The reaction Hf* + CF3COOH(g) → Hf(CF3COO)* + H* (on O) at a top Hf atom (originally bonded to 5 O) on bare amorphous HfO2 (1.19 nm² cell) was studied in r2SCAN+rVV10 (remark: not checked against measurements; one patch of a glass that a learned potential made), where its ligand-uptake reaction energy equals -3.01 eV.

A Mo dopant on a Si site in tetragonal ordered Ge0.25Si0.75 in P-4m2 (ordered alloy, 1c site with 4 Si nearest neighbors at an average distance of 2.36 Å) was studied in r2SCAN with HSE06 band edges (remark: less sure for a partly filled d or f shell; a charge may not be stable; this method missed its lab check), where its ε(0/-) − Ev equals 0.85 eV and its Ec − ε(0/-) equals 0.07 eV.

Within transition-state theory on r2SCAN+rVV10, dicarbonyl(methylcyclopentadienyl)(nitrosyl)molybdenum adsorbed on a full inhibitor layer of aniline (bound by aniline + OH* → C6H6N* + H2O; 4.5 per nm²), less one molecule per cell, on amorphous Al2O3 with 7.2 OH per nm² (1.11 nm² cell) (remark: not checked against measurements; one patch of a glass that a learned potential made; the slab has a lower form; with estimated vibrations) is found to have an activation energy of non-dissociative desorption at 250 °C (Arrhenius) of 0.53 eV, a lg(A/s⁻¹) for desorption of the undissociated molecule, T = 250 °C of 17.9, a log10 k_des (k_des in s⁻¹) for desorption of the intact molecule at 150 °C of 11.6 and a log10 k_des (k_des in s⁻¹) for desorption of the intact molecule at 250 °C of 12.8.

F on O's site in amorphous In-Ga-Zn oxide (In:Ga:Zn = 5:1:6) (at an O site originally bonded to Zn at 1.94 Å, Zn at 1.97 Å, Zn at 2.03 Å, In at 2.10 Å, Fermi level at the conduction band minimum, against ½F2 and ½O2) was studied in DD-PBE0 (remark: a learned potential made the glass; not checked against measurements; one site in one model), where its E_f (q = +1) equals -1.22 eV.